Calculated properties

When cubic PbMg3Se4 in Pm-3m is calculated with DFT-r2SCAN, the mean atomic volume is 23 Å³ per atom.